LaBiV2O8 (space group I-4m2) was studied in r2SCAN, where its distance to the next valence band equals 0.24 eV.
Within r²SCAN+rVV10, K₂PbCl₄F₂ (space group C2/m, no. 12) is found to have a distance to the next valence band of 0.21 eV.
Within r2SCAN, monoclinic Rb₂KInF₆ is found to have a distance to the next valence band of 0.00 eV.
Within r²SCAN+U, magnesium nickel oxide (Mg₆NiO₈) (space group Fm-3m, no. 225) is found to have a distance to the next valence band of 0.00 eV.
Within r²SCAN+rVV10, C18H18GeSn (space group P-1) is found to have a distance to the next valence band of 0.00 eV.
Within r2SCAN, half-Heusler ScAuPb is found to have a distance to the next valence band of 0.00 eV.
ordered Cd₀.₇₅Zn₀.₂₅S (space group P-43m, no. 215) was studied in r2SCAN, where its distance to the next valence band equals 0.00 eV.
Within r²SCAN+rVV10, C₂H₁₈CdN₂O₁₂S₂ (space group P-1, no. 2) is found to have a distance to the next valence band of 0.00 eV.
Within r²SCAN+rVV10, C₂₂H₄₀N₁₄S₄ (space group P-1, no. 2) is found to have a distance to the next valence band of 0.00 eV.
Within r2SCAN, Ca2Ti2O5Se2 (space group C2/m) is found to have a distance to the next valence band of 0.18 eV.
Within r²SCAN+rVV10, thallium silver zirconium selenide (Tl₂Ag₂ZrSe₄) (space group C2/m, no. 12) is found to have a distance to the next valence band of 0.18 eV.
Within r2SCAN, SmP₃O₉ (space group C222₁, no. 20) is found to have a distance to the next valence band of 0.00 eV.